First-principles data

Q: What does PW91 give for ordered In0.75Ga0.25N (P-43m) (remark: doubtful: it includes the strain energy of another functional's geometry)?
A: The energy of mixing ΔE_mix (reference states: GaN and InN, both in space group F-43m) is 31.12 meV atom⁻¹.